First-principles data

1. CdPd<sub>6</sub>Ta (space group P4/mmm, No. 123): r2SCAN meta-GGA mass density 12.45 g/cm^3, E<sub>hull</sub> (compound itself excluded from the hull) -54 meV atom⁻¹, E<sub>coh</sub> 4.67 eV atom⁻¹, density of states at the Fermi energy 0.25 per eV per atom
2. ThCe<sub>2</sub>O<sub>6</sub> (space group Immm, No. 71): r2SCAN meta-GGA mass density 8.12 g/cm^3, E<sub>hull</sub> (compound itself excluded from the hull) 7 meV atom⁻¹, E<sub>coh</sub> 7.31 eV atom⁻¹
3. Re2Fe7 (space group P-3m1): r2SCAN meta-GGA mass density 11.54 g/cm^3, E<sub>hull</sub> (compound itself excluded from the hull) 79 meV atom⁻¹, E<sub>coh</sub> 5.22 eV atom⁻¹, density of states at the Fermi energy 0.52 per eV per atom
4. CrMo17N36 (space group R3m): r2SCAN meta-GGA mass density 7.18 g/cm^3, E<sub>hull</sub> (compound itself excluded from the hull) 62 meV atom⁻¹, E<sub>coh</sub> 5.42 eV atom⁻¹
5. lanthanum oxyorthosilicate (La<sub>2</sub>SiO<sub>5</sub>) (space group P2<sub>1</sub>/c, No. 14): r2SCAN meta-GGA mass density 5.46 g/cm^3, E<sub>hull</sub> (compound itself excluded from the hull) -35 meV atom⁻¹, E<sub>coh</sub> 6.95 eV atom⁻¹
6. Sc<sub>3</sub>AsTe<sub>2</sub> (space group C2/m, No. 12): r2SCAN meta-GGA mass density 5.40 g/cm^3, E<sub>hull</sub> (compound itself excluded from the hull) 41 meV atom⁻¹, E<sub>coh</sub> 4.69 eV atom⁻¹, density of states at the Fermi energy 0.58 per eV per atom
7. ordered Mg<sub>0.75</sub>Zn<sub>0.25</sub>Te (space group P-43m, No. 215): r2SCAN meta-GGA mass density 4.15 g/cm^3, E<sub>hull</sub> (compound itself excluded from the hull) 15 meV atom⁻¹, E<sub>coh</sub> 2.88 eV atom⁻¹
8. CrNdB<sub>4</sub> (space group Pbam, No. 55): r2SCAN+rVV10 mass density 6.32 g/cm^3, E<sub>hull</sub> (compound itself excluded from the hull) -32 meV atom⁻¹, density of states at the Fermi energy 0.05 per eV per atom
9. CuHfGeAs (space group P4/nmm, No. 129): r2SCAN+rVV10 mass density 10.00 g/cm^3, E<sub>hull</sub> (compound itself excluded from the hull) 3 meV atom⁻¹, E<sub>coh</sub> 5.07 eV atom⁻¹, density of states at the Fermi energy 0.12 per eV per atom
10. cadmium telluride (CdTe) (space group P6<sub>4</sub>22, No. 181): r2SCAN+rVV10 mass density 6.47 g/cm^3, E<sub>hull</sub> (compound itself excluded from the hull) 72 meV atom⁻¹, E<sub>coh</sub> 2.36 eV atom⁻¹ [experiment: CdTe (F-43m): density = 5.86 g/cm³ (300 K); CdTe (β, F-43m): cohesive energy = 2.08 eV per atom (298 K)]
11. Fe5AlSi4 (space group P4/mmm): DFT (PBEsol) mass density 6.69 g/cm^3, E<sub>hull</sub> (compound itself excluded from the hull) 14 meV atom⁻¹, density of states at the Fermi energy 0.30 per eV per atom
12. Tc<sub>2</sub>Nb<sub>3</sub> (space group P4/mmm, No. 123): r2SCAN meta-GGA mass density 9.60 g/cm^3, E<sub>hull</sub> (compound itself excluded from the hull) 16 meV atom⁻¹, E<sub>coh</sub> 6.71 eV atom⁻¹, density of states at the Fermi energy 0.47 per eV per atom
13. TiScO<sub>3</sub> (space group R-3, No. 148): r2SCAN+U mass density 4.17 g/cm^3, E<sub>hull</sub> (compound itself excluded from the hull) 33 meV atom⁻¹
14. PtPbSe (space group P2<sub>1</sub>3, No. 198): r2SCAN meta-GGA mass density 12.01 g/cm^3, E<sub>hull</sub> (compound itself excluded from the hull) 19 meV atom⁻¹, E<sub>coh</sub> 4.14 eV atom⁻¹
15. Hf<sub>4</sub>MgN<sub>5</sub> (space group I4/m, No. 87): DFT (PBEsol) mass density 12.00 g/cm^3, E<sub>hull</sub> (compound itself excluded from the hull) 11 meV atom⁻¹, density of states at the Fermi energy 0.20 per eV per atom
16. Sn<sub>16</sub>Cd<sub>15</sub>CoAs<sub>24</sub>P<sub>8</sub> (space group P1, No. 1): r2SCAN+rVV10 mass density 5.48 g/cm^3, E<sub>hull</sub> (compound itself excluded from the hull) 31 meV atom⁻¹, E<sub>coh</sub> 3.01 eV atom⁻¹, density of states at the Fermi energy 0.00 per eV per atom